Simulation summary

When monoclinic Tl₂Se₅ (010) (C2/m, no. 12) (film thickness 12.3 Å) is calculated with BEEF-vdW, the ionization energy is 4.8 eV.

We ran vdW-DF2 on tetragonal Pd₂CuAl (100) (I4/mmm, no. 139) (film thickness 10.0 Å) (remark: doubtful: it includes the strain energy of another functional's geometry) and found that its surface energy is 1.1 J/m2.

When the (110) surface of OsAl (Pm-3m) (8.5 Å film) is calculated with HSEsol, the density of states within about 0.2 eV of the Fermi level is 0.590 states/eV per atom.

When a neutral missing Zn atom (v_Zn) (site 1 of 3) in tetragonal Sr₂Zn₄AlGe₃ (P4̄m2, no. 115) (supercell size: 30 atoms, reference: pure elements) is calculated with r2SCAN+SOC (remark: doubtful: it includes the strain energy of another functional's geometry), the formation energy is 1.0 eV.

When a neutral Sn-on-Se antisite (next to 1 In and 5 Sn) in InSn3Se4 (P4/mmm) (32-atom cell) is calculated with DFT-r2SCAN, the density of states within about 0.4 eV of the Fermi level is 0.263 states/eV per atom.

When tetragonal ZrNi₂Si₂ (100) (P4/nmm, no. 129) (film thickness 7.6 Å) is calculated with DFT-PBEsol, the density of states within about 0.2 eV of the Fermi level is 0.608 states/eV per atom.

When triclinic Ti₄Ru₂Ir (P1̄, no. 2) is calculated with r2SCAN+SOC (remark: doubtful: it includes the strain energy of another functional's geometry), the formation energy is -0.8 eV/atom.

When a neutral Y vacancy in YAu2Si2 (I4/mmm) (25-atom cell, from the pure elements) is calculated with DFT-PBEsol, the formation energy is 3.8 eV.

We ran DFT-r2SCAN on a neutral missing Al atom (v_Al) (site 1 of 5) in trigonal InAl₅P₄Sb₂ (P3m1, no. 156) (periodic cell with 48 atoms) and found that its mean outward shift of the defect site's first shell of neighbours is -0.028 Å and its largest shift of a host atom is 0.171 Å.

We ran DFT-r2SCAN on Zr-site Hf (Hf_Zr) in tetragonal Zr₂PdNi₃In₂ (P4̄m2, no. 115) (1 out of 8) and found that its lattice constant a is 4.476 Å, its lattice constant c is 6.398 Å, its mean distance from the doped site to its 14 nearest neighbours is 2.921 Å and its change in volume per atom is -0.206 %.

When an atomically thin sheet of monoclinic InAt₃ (C2/m, no. 12) (layer count 1) is calculated with HSE06+D3 (remark: doubtful), the mean electron effective mass is 1.02 m_e.

When a neutral missing Se atom (v_Se) (site 1 of 3) in monoclinic Sc₆BSe₅ (C2/m, no. 12) (supercell size: 36 atoms, reference: pure elements) is calculated with DFT-HSE06 (remark: doubtful: it includes the strain energy of another functional's geometry), the formation energy is 4.2 eV.